Simulation summary

Task: estimate the DFT (LDA) result for CoCdF5 (No. 71) (ISPIN = 1) (remark: doubtful: it includes the strain energy of another functional's geometry).
Answer: energy difference ΔE relative to the calculation started from ferromagnetic (FM) order -237.7 meV per Co atom